Simulation summary

Calculations on a (110)-oriented surface of LuYS3 (Cmcm, orthorhombic) (d_slab = 3.6 Å) with mBEEF yield an ionization potential of 5.8 eV.
With N12, we obtain for Pb substituting for Sr (12-fold site) in Ruddlesden–Popper Sr3Ti2O7 (I4/mmm) (1 in 12) (remark: doubtful: it includes the strain energy of another functional's geometry) a substitution energy of 4.1 eV.
Calculations on NiMn2Pt6Fe3 (C2/m, monoclinic) with r2SCAN (remark: not the ground state) yield a density of states within about 0.4 eV of the Fermi level of 0.603 states/eV per atom, a spin polarisation near the Fermi level of -56.01 %, a shear modulus (Hill average) of 83.01 GPa, a Young's modulus (Hill average) of 219.3 GPa, a largest spin moment on one atom of 4.071 μB and an energy of mixing from FePt2Ni and FePt2Mn in the P4/mmm structure of 11.75 meV/atom.
With PBEsol, we obtain for an In-for-Ir substitution in Ni7Ir (Fm-3m, cubic) (substitution level 1/4) a density of states within about 0.4 eV of the Fermi level of 1.472 states/eV per atom, a spin polarisation near the Fermi level of -47.08 % and a largest spin moment on one atom of 0.822 μB.
With PBEsol, we obtain for a (110)-oriented surface of Ni3PtFe2Mn4 (P4mm, tetragonal) (d_slab = 4.0 Å) a density of states within about 0.2 eV of the Fermi level of 0.792 states/eV per atom, a spin polarisation near the Fermi level of -11.18 % and a largest spin moment on one atom of 3.894 μB.
Calculations on Na substituting for Zr in ZrIr5P (P4/mmm) (1 in 4) with r2SCAN+SOC yield a density of states within about 0.4 eV of the Fermi level of 0.664 states/eV per atom.
With PBEsol, we obtain for a (11-20)-oriented surface of NiCoFe2 (R3m, rhombohedral) (d_slab = 4.9 Å) (remark: doubtful: the cells may differ in a second way, such as a distortion that only some of them made, so their differences needn't come from the stated change) a surface energy of 2.7 J/m².
With LDA, we obtain for SnCuPd4 (C2/m, monoclinic) (remark: doubtful: it includes the strain energy of another functional's geometry) an energy of formation of -0.3 eV per atom.
Calculations on CoTaZrSi2 (I-4m2, tetragonal) with PET-OMat-S (machine-learned potential) yield an elastic constant C44 of 41.21 GPa, a Poisson's ratio (Hill average) of 0.351, a longitudinal speed of sound in a polycrystal of 5.388 km/s, a transverse speed of sound in a polycrystal of 2.581 km/s and an elastic Debye temperature of 344.4 K.
Calculations on Cd substituting for Au in Rb4Au2SbBi (Amm2) (1 in 8) with HSE06 (remark: doubtful) yield a net spin moment of the cell of 0.250 μB and a largest spin moment on one atom of 0.027 μB.
Calculations on a (100)-oriented surface of CoUP2 (P4/nmm, tetragonal) (d_slab = 7.3 Å) with PBEsol yield a net moment of 0.3 μB per atom.
Calculations on a neutral Sb-site vacancy (site 2 of 5) in Ga6PSb5 (Pm, monoclinic) (24-atom supercell) with r2SCAN yield a density of states within about 0.4 eV of the Fermi level of 0.113 states/eV per atom.
Calculations on a (100)-oriented surface of Ti2HfN (Cmmm, orthorhombic) (d_slab = 4.6 Å) with r2SCAN+SOC yield a surface energy of 2.1 J/m².
With r2SCAN, we obtain for a (10-10) film of Hf6Sn2Ge (about 13 Å thick (on the ordered crystal's own axes)) a density of states within about 0.2 eV of the Fermi level of 0.701 states/eV per atom.
Calculations on a Fe-for-vanadium substitution (site 1 of 3) in Ga2V3TaC2 (P3m1, trigonal) (16.7% Fe doping) with PBEsol (remark: doubtful) yield a net spin moment of the cell of 1.531 μB.
With rigid-ion Morse (force field), we obtain for ZnSi2O5 (Cmcm, orthorhombic) (remark: doubtful: it relaxed to a cell whose proportions differ from the given one's by over 8%) a shear modulus (Hill average) of 74.39 GPa, a Young's modulus (Hill average) of 192.3 GPa, a Poisson's ratio (Hill average) of 0.292, a longitudinal speed of sound in a polycrystal of 7.779 km/s, a transverse speed of sound in a polycrystal of 4.213 km/s and an elastic Debye temperature of 650.1 K.
With HSE06, we obtain for GeSe2 (P41212) a theoretical band gap of 2.1 eV. As measured, GeSe2 (amorphous) has an optical gap of 2.2 eV (optical absorption).
With r2SCAN, we obtain for a (10-10)-oriented surface of Al5Co (P-3m1, trigonal) (d_slab = 7.3 Å) a density of states within about 0.2 eV of the Fermi level of 0.470 states/eV per atom and a largest spin moment on one atom of 1.561 μB.
With r2SCAN+D3(BJ), we obtain for a (010)-oriented surface of InTi5 (Amm2, orthorhombic) (d_slab = 5.9 Å) (remark: doubtful: the cells may differ in a second way, such as a distortion that only some of them made, so their differences needn't come from the stated change) a surface energy of 1.9 J/m².
Calculations on a Se-for-Te substitution in NiHf6Te2 (P31m, trigonal) (substitution level 1/6) with HSEsol yield a density of states within about 0.4 eV of the Fermi level of 0.460 states/eV per atom.
With HSE12s, we obtain for FeZn5Hg3Se9 (Cm, monoclinic) (near configuration) a theoretical gap between filled and empty levels of 0.898 eV, a net spin moment of the cell of 8 μB and a largest spin moment on one atom of 3.678 μB.
With r2SCAN, we obtain for a Sb-for-Ag substitution in AgRhTe4 (P2/m, monoclinic) (substitution level 1/4) a density of states within about 0.4 eV of the Fermi level of 0.378 states/eV per atom.
With HSE06, we obtain for Cd substituting for Mg in Mg3Pd2Ag3 (P-62m) (1 in 9) a density of states within about 0.4 eV of the Fermi level of 0.278 states/eV per atom.
With v2-sregTM, we obtain for a (100)-oriented surface of Hf3C2O (C2/m, monoclinic) (d_slab = 9.7 Å) a work function of 3.1 eV.